When Mg₃Ag₄Ga₄ (space group C2/m) is calculated with r²SCAN, the interband ε2 (3 eV) is 12 and the interband ε2 (5 eV) is 2.9.